DFT results

PBEsol gives Al1 F6 Y1 (Fm3̄m, cubic) (remark: doubtful) a hole mass (harmonic mean over directions) of 3.772 m_e. r2SCAN gives Ga2Al3P3Sb2 (Imm2) a hole mass (harmonic mean over directions) of 0.339 m_e. r2SCAN predicts that As2 In7 P5 (R3m, rhombohedral) has a hole mass (harmonic mean over directions) of 0.138 m_e. r2SCAN predicts that ordered Cd₀.₄Zn₀.₆S₀.₂Se₀.₈ (R3m, rhombohedral) has a hole mass (harmonic mean over directions) of 0.371 m_e. PBEsol predicts that B2 S4 Sr1 (Cccm, orthorhombic) (remark: doubtful) has a hole mass (harmonic mean over directions) of 0.696 m_e. PBEsol+D3(BJ) gives Al2 Bi1 La1 O6 (I4mm, tetragonal) (remark: doubtful) a hole mass (harmonic mean over directions) of 1.104 m_e. LDA gives TlLiCu2Br4 (I222) a hole mass (harmonic mean over directions) of 1.383 m_e. AM05 predicts that aluminum niobate (AlNbO₄) (Cmmm, orthorhombic) has a hole mass (harmonic mean over directions) of 1.652 m_e.